| compound | space group | case | theory | remark | energy of formation [eV/atom] |
|---|---|---|---|---|---|
| CsCuZnSe2 | Cmme | - | vdW-DF3-opt1 | doubtful: it includes the strain energy of another functional's geometry | -0.72 |
| CuO2 | R-3m | - | LDA | - | -0.32 |
| PbGe2Te3 | P2_1/m | - | PET-OMat-S (machine-learned potential) | - | -0.12 |
| RuWO5 | Amm2 | - | PBEsol | - | -1.65 |
| Ti3Co2Si3 | Cmcm | - | r2SCAN | - | -0.75 |
| Ta5W4Co | P4/mmm | - | LDA | doubtful: it includes the strain energy of another functional's geometry | -0.09 |
| Sr2Cu2GaGe3 | Amm2 | - | HSE06 | doubtful: it includes the strain energy of another functional's geometry | -0.40 |
| La3Si2C2 | I4/mmm | - | r2SCAN | - | -0.45 |
| AgAlTe2 | Amm2 | - | LDA | doubtful: it includes the strain energy of another functional's geometry | -0.18 |
| In2Ga3Al2Sb7 | R3m | - | SCAN+rVV10 | doubtful: it includes the strain energy of another functional's geometry | -0.13 |
| Zr4MnPdP2 | Pm | - | r2SCAN | - | -0.95 |
| Ga4AlP3Sb2 | Imm2 | - | r2SCAN | - | -0.36 |
| BiOF | P3m1 | - | SevenNet-l3i5+D3(BJ) (machine-learned potential) | - | -1.65 |
| Fe5Ni4Si3 | Imm2 | Imm2 order with 67% unlike pairs | r2SCAN | doubtful: it includes the strain energy of another functional's geometry | -0.31 |
| Zr3NO | R-3 | - | MS-B86bl | doubtful: it includes the strain energy of another functional's geometry | -1.73 |
| Ba3Pb2Nb4O15 | P3m1 | - | HSE06 | - | -2.70 |
| MgZnO2 | Pm | - | MACE-MPA-0+D3(BJ) (machine-learned potential) | - | -2.22 |
| Zr6FeBi2 | P-62m | - | HSE06 | - | -0.25 |
| La2Zn5Ga3 | P-4m2 | - | r2SCAN | - | -0.51 |
| Pb5Ge3O8 | I4mm | - | HSE06 | doubtful: it includes the strain energy of another functional's geometry | -1.06 |
| Zr4FeNiBi2 | Pm | - | LDA | doubtful: it includes the strain energy of another functional's geometry | -0.33 |
| grumiplucite (HgBi2S4) | - | - | r2SCAN | - | -0.41 |
| BaPbIn4O8 | Pm | - | LDA | doubtful: it includes the strain energy of another functional's geometry | -1.81 |
| Y2MnPt4As3 | P-4m2 | - | LDA | doubtful: it includes the strain energy of another functional's geometry | -0.73 |